Calculated properties

According to HSE06, AsGa$_3$InP$_3$(11$\bar{2}$0) surface (space group No. 160) (film 5.9 angstroms in thickness) has an E$_{surf}$ of 0.72 J m-2.

At the PBEsol level, Al$_2$C$_3$N$_3$Ti$_8$ (space group No. 156) shows a DOS near E$_F$ (about ±0.4 eV) of 0.421 states/eV per atom.

According to r2SCAN+SOC, AlIr$_3$V$_2$(110) surface (space group No. 123) (film 7.9 angstroms in thickness) has a vacuum work function of 4.89 eV.

According to vdW-DF, IrRh (space group No. 166) has a DOS near E$_F$ (about ±0.4 eV) of 1.188 states/eV per atom.

At the PBEsol level, a thin (100)-oriented layer of HfMgSc (≈8 Å thick, Mg → Zn substitution at the outermost Mg sites) shows a vacuum work function of 3.54 eV.

According to r²SCAN, GeSi$_4$(101) surface (space group No. 141) (H-terminated 11.5 Å slab) has a calculated band-gap energy of 1.17 eV. Measurements on Si0.8Ge0.2 (alloy, amorphous) find an optical gap of 1.62 eV (film, hydrogenated (a-Si1-xGex:H), glow discharge).

According to r2SCAN+D4+SOC, Bi$_2$GaIn$_6$(001) surface (space group No. 12) (film 7.9 angstroms in thickness) (remark: doubtful: it includes the strain energy of another functional's geometry) has an E$_{surf}$ of 0.39 J m-2.

According to r²SCAN, CuPd$_2$Ta(110) surface (space group No. 123) (film 8.0 angstroms in thickness) has an E$_{surf}$ of 2.08 J m-2.